Calculated properties

| Compound | System | Functional | Remark | Result |
|---|---|---|---|---|
| amorphous In-Zn oxide (In:Zn = 1:3) | O atom (neighbours Zn at 1.95 Å (which has 4 O), Zn at 2.13 Å (4 O), In at 2.18 Å (5 O), In at 2.30 Å (6 O); 2.21 Å from the defect) at an O vacancy (charge +2; the missing O was bonded to 1 In and 4 Zn; nearest metals Zn at 2.0 Å, Zn at 2.0 Å, In at 2.3 Å, Zn at 2.8 Å and Zn at 2.9 Å) | r2SCAN with a full core hole | such values missed their lab check; a learned potential made the glass | E_onset(with defect) − E_onset(without defect) for the same atom's O K-edge absorption 0.19 eV; ΔE_centroid (O K-edge XAS, relative to the same atom without the defect) 0.08 eV |
| α-quartz SiO₂(0001) with a geminal silanol density of 9.7 nm⁻² | O atom (bonded to O and Si of the surface) of reacted atomic O (turned into HO2 (with OH from the slab, on Si)), adsorbed at an areal density of 0.70/nm² | r2SCAN ΔSCF on r2SCAN+rVV10 geometries | its lab check passed, but had no case like this; other products may be lower | ΔBE_initial(O 1s) vs. substrate peak 1.15 eV |
| gaseous CS | name: carbon monosulfide | ωB97M-V//ωB97X-D3(BJ) | - | multiplicity of the most stable spin state 1 |
| clean Mo(110) | Mo(C6H6)2 adsorbed on a full inhibitor layer of (dimethylamino)trimethylsilane (bound by SiMe3(NMe2) → SiC5H14N* + ½ H2; 2.0 per nm²), less one molecule per cell,, cell footprint 1.54 nm², gas pressure set to 10 Pa | transition-state theory on optB88-vdW//r2SCAN+rVV10 | not checked against measurements; a structure isn't fully relaxed; with estimated vibrations | log10(equilibrium coverage) of the molecularly adsorbed species at 250 °C, as a fraction of sites and with reactions neglected 0.0 |